First-principles data

Within PBEsol, CuFeSe2 (space group P-42m) (+3% biaxial strain in the (001) plane) is found to have a cell parameter a of 5.507 Å, a c-axis lattice parameter of 5.198 Å, a crystal density of 5.843 g/cm^3, an average nearest-neighbor distance ⟨dNN⟩ of 2.382 Å, a shortest center-to-vertex distance in the Cu coordination polyhedron of 2.417 Å and a maximum distance from Cu to its first-shell neighbors of 2.753 Å. In the lab, unstrained CuFeSe2 (eskebornite, Pm-3m) shows a density of 5.35 g/cm³ (directly measured).
Ga3PAs2 (space group Cm, #8) (uniaxial [001] strain of -2.4%) was studied in GLLB-SC (remark: doubtful: the result may have an error that comes from the set-up or the analysis), where its average electron effective mass equals 0.09 m_0.
Within r2SCAN+D3(BJ), SnTe2 (space group P63mc, #186) is found to have an average volume per atom of 31.7 Å³/atom.
BaSrHfZrO6 (space group F-43m, #216) was studied in PBE (remark: doubtful: it includes the strain energy of another functional's geometry), where its enthalpy of formation equals -3.28 eV per atom.